[r2SCAN+rVV10//rev-vdW-DF2] the reaction CH2CH* → CH2C* + H* on Si-terminated TaSi2(10-12) (remark: the same calculation in rev-vdW-DF2 missed its lab check): activation energy (E_a) relative to the adsorbed reactant state = 0.98 eV
[RPBE//rev-vdW-DF2] the reaction cyclo[CH(Si)CHCHCHCH]* → (Cp)* + Si* on Sc/Si-terminated ScSi(010) (axes c < a < b) (remark: the saddle has no imaginary mode on a rigid slab): activation energy (E_a) relative to the adsorbed reactant state = 0.28 eV
[r2SCAN+rVV10//rev-vdW-DF2] the reaction Si2H6* → 2 SiH3* on Si-terminated hexagonal MoSi2(10-11) (remark: the same calculation in rev-vdW-DF2 missed its lab check; the saddle is mainly another motion than the bond's breaking): activation energy (E_a) relative to the adsorbed reactant state = 0.82 eV, saddle-point energy with respect to the gaseous reactant = 0.45 eV
[r2SCAN+rVV10//rev-vdW-DF2] the reaction CF3C(O)CC(CF3)O* → CC(CF3)O* + CF3CO* on Ir(111) (remark: the same calculation in rev-vdW-DF2 missed its lab check): activation energy (E_a) relative to the adsorbed reactant state = 0.56 eV
[r2SCAN+rVV10//rev-vdW-DF2] reaction Al(MeCp)(CH3)* → Al(CH3)* + (MeCp)* on Al/Sc-terminated Al3Sc(111) (remark: the same calculation in rev-vdW-DF2 missed its lab check; the saddle has no imaginary mode on a rigid slab): activation energy (E_a) relative to the adsorbed reactant state = 0.07 eV
[optB88-vdW//rev-vdW-DF2] the reaction Ta(CH3NCH2)(N(CH3)2)* → Ta(N(CH3)2)* + CH3NCH2* on N-terminated ε-TaN(10-11) (remark: the same calculation in rev-vdW-DF2 missed its lab check): activation energy (E_a) relative to the adsorbed reactant state = 0.78 eV
[r2SCAN+rVV10//rev-vdW-DF2] reaction Ru(cymene)(chd)* → Ru(chd)* + cymene* on Ru(0001) precovered with 10.1 H per nm², 1.59 nm² cell, chd: 1,3-cyclohexadiene, cymene: p-cymene (remark: the same calculation in rev-vdW-DF2 missed its lab check on clean surfaces' barriers; the search may have missed a lower arrangement of the layer; the path may rise further; only an estimate, as no saddle converged): activation energy (E_a) relative to the adsorbed reactant state = 1.01 eV
[optB88-vdW//rev-vdW-DF2] reaction Al(C2H5)2(acac)* → Al(C2H5)2* + acac* on Al-terminated RuAl(100), acac: acetylacetonate (remark: the same calculation in rev-vdW-DF2 missed its lab check; only an estimate, as no saddle converged): activation energy (E_a) relative to the adsorbed reactant state = 1.87 eV, saddle-point energy with respect to the gaseous reactant = -1.03 eV
[RPBE//rev-vdW-DF2] the reaction (CH3)3CNH2* → CH3C(CH2)(CH3)NH2* + H* on Cu(111): activation energy (E_a) relative to the adsorbed reactant state = 1.77 eV, saddle-point energy with respect to the gaseous reactant = 1.80 eV
[RPBE//rev-vdW-DF2] HCHO(ads) → HCO(ads) + H(ads) on Si-terminated PtSi(011) (axes b < a < c): activation energy (E_a) relative to the adsorbed reactant state = 1.54 eV, saddle-point energy with respect to the gaseous reactant = 0.03 eV
[r2SCAN+rVV10//rev-vdW-DF2] the reaction SiCl* → Cl* + Si* on Rh(211) precovered with 23.4 Si per nm², 1.07 nm² cell (remark: the same calculation in rev-vdW-DF2 missed its lab check on clean surfaces' barriers; the surface itself rearranges; the layer rearranges into a lower form than its reference; an adsorbed state may be short-lived; the layer has a lower arrangement that the search missed; the barrier may be far too high, as the path may not begin at the reactant's lowest pose; counts from the reactant's rearranged layer; the top may be too high, as its layer is in a higher form than the reactant's; only an estimate, as no saddle converged; the slab's lower magnetic state isn't used): activation energy (E_a) relative to the adsorbed reactant state = 0.77 eV
[RPBE//rev-vdW-DF2] surface decomposition of SiHF2* to SiF2* + H* on the Si termination of CoSi2(111): activation energy (E_a) relative to the adsorbed reactant state = 0.34 eV
[RPBE//rev-vdW-DF2] reaction Al(N(CH3)2)(Me-amd)* → Al(N(CH3)2)* + Me-amd* on Al-terminated θ-CuAl2(001), Me-amd: N,N'-dimethylacetamidinate: activation energy (E_a) relative to the adsorbed reactant state = 0.30 eV
[r2SCAN+rVV10//rev-vdW-DF2] the reaction SiO* → O* + Si* on Mo(111) (remark: the same calculation in rev-vdW-DF2 missed its lab check): activation energy (E_a) relative to the adsorbed reactant state = 0.51 eV, saddle-point energy with respect to the gaseous reactant = -4.20 eV
[RPBE//rev-vdW-DF2] elementary step *Si2H6 → 2 *SiH3 on the Ru/Si-terminated (110) facet of CsCl-structured RuSi (remark: an adsorbate has partly split; it probably has a faster way to split): activation energy (E_a) relative to the adsorbed reactant state = 0.93 eV
[RPBE//rev-vdW-DF2] reaction Ni(EtCp)2* → Ni(EtCp)* + (EtCp)* on Ni/Si-terminated NiSi(111) (remark: only an estimate, as no saddle converged): activation energy (E_a) relative to the adsorbed reactant state = 1.32 eV, saddle-point energy with respect to the gaseous reactant = 0.73 eV
[rev-vdW-DF2] the reaction Ti(N(CH3)2)3(Cp)* → Ti(cyclo[CCHCHCHCH])(N(CH3)2)3* + H* on N/Ti-terminated TiN(100) (remark: this method missed its lab check): activation energy (E_a) relative to the adsorbed reactant state = 0.76 eV, saddle-point energy with respect to the gaseous reactant = -0.12 eV
[optB88-vdW//rev-vdW-DF2] Ta(CH3O)3(ads) → Ta(CH3O)2(ads) + CH3O(ads) on Al3Ta(110) with Al termination (remark: the same calculation in rev-vdW-DF2 missed its lab check): activation energy (E_a) relative to the adsorbed reactant state = 0.72 eV
[rev-vdW-DF2] the reaction CH2CHCHC* → CHCHCHC* + H* on Si-terminated ZrSi2(021) (axes c < a < b) (remark: this method missed its lab check): activation energy (E_a) relative to the adsorbed reactant state = 1.00 eV
[RPBE//rev-vdW-DF2] reaction cyclo[CCCHCHCH]* → CCHCHCHC* on Al-terminated γ-TiAl(110): activation energy (E_a) relative to the adsorbed reactant state = 0.28 eV
[r2SCAN+rVV10//rev-vdW-DF2] TiSi2(131) surface step CH4(ad) → CH3(ad) + H(ad) (Strukturbericht C54, Si/Ti-terminated, cell edges a < b < c) (remark: the same calculation in rev-vdW-DF2 missed its lab check): activation energy (E_a) relative to the adsorbed reactant state = 1.01 eV, saddle-point energy with respect to the gaseous reactant = 0.50 eV
[RPBE//rev-vdW-DF2] the reaction AlH3(N(CH3)3)* → AlH3* + N(CH3)3* on Al/Ni-terminated NiAl(110) precovered with 8.5 CO per nm², 0.94 nm² cell (remark: only an estimate, as no saddle converged; the reactant is unbound in this method, so this means little): activation energy (E_a) relative to the adsorbed reactant state = 0.59 eV
[r2SCAN+rVV10//rev-vdW-DF2] SiFI3* -> SiFI2* + I* on δ-Ni2Si(100) with Ni termination, in the b < a < c setting (remark: the same calculation in rev-vdW-DF2 missed its lab check): activation energy (E_a) relative to the adsorbed reactant state = 0.29 eV, saddle-point energy with respect to the gaseous reactant = -1.68 eV
[r2SCAN+rVV10//rev-vdW-DF2] the reaction CNH* → NH* + C* on Al/Co-terminated CoAl(110) (remark: the same calculation in rev-vdW-DF2 missed its lab check; the slab's lower magnetic state isn't used): activation energy (E_a) relative to the adsorbed reactant state = 1.16 eV
[rev-vdW-DF2] CH3CH_ad → CH2CH_ad + H_ad on RhSi(011) (MnP-type, Si-terminated, axes b < a < c) (remark: this method missed its lab check): activation energy (E_a) relative to the adsorbed reactant state = 0.90 eV
[rev-vdW-DF2] the reaction MoOCl4* → MoCl4* + O* on Si-terminated Mo5Si3(110) (remark: this method missed its lab check; it probably has a faster way to split; further bonds break past the saddle): activation energy (E_a) relative to the adsorbed reactant state = 0.32 eV, saddle-point energy with respect to the gaseous reactant = -3.16 eV
[r2SCAN+rVV10//rev-vdW-DF2] dissociation of Al(CH3CH(CH2)CH3)3F* into Al(CH3CH(CH2)CH3)3* and F* on Al/Ir-terminated IrAl(110) (remark: the same calculation in rev-vdW-DF2 missed its lab check; a bond is so stretched that an adsorbate may be little more than its pieces; the barrier may be far too high, as the path may not begin at the reactant's lowest pose): activation energy (E_a) relative to the adsorbed reactant state = 1.21 eV
[RPBE//rev-vdW-DF2] reaction Mo((CH3)3CNH)((CH3)3CN)(NH2)* → Mo((CH3)3CNH)((CH3)3CN)(NH)* + H* on Mo/N-terminated β-Mo2N(001) (remark: the program warned about an electronic state): activation energy (E_a) relative to the adsorbed reactant state = 1.05 eV
[optB88-vdW//rev-vdW-DF2] splitting of an adsorbed C2H6 molecule into 2 CH3 adspecies on Ni(111) (remark: the same calculation in rev-vdW-DF2 missed its lab check): activation energy (E_a) relative to the adsorbed reactant state = 2.21 eV, saddle-point energy with respect to the gaseous reactant = 1.91 eV
[RPBE//rev-vdW-DF2] cleavage of chain-like *C6 into *CCCC and *C2 on the Si-terminated (10-12) facet of NbSi2, chain-C6: a chain of bare carbon atoms: activation energy (E_a) relative to the adsorbed reactant state = 0.88 eV
[optB88-vdW//rev-vdW-DF2] surface decomposition of SiH3I* to SiH2I* + H* on the Si termination of Mo3Si(110) (remark: the same calculation in rev-vdW-DF2 missed its lab check; it probably has a faster way to split; the top lies below the separated reactants or products): activation energy (E_a) relative to the adsorbed reactant state = 0.14 eV, saddle-point energy with respect to the gaseous reactant = -1.44 eV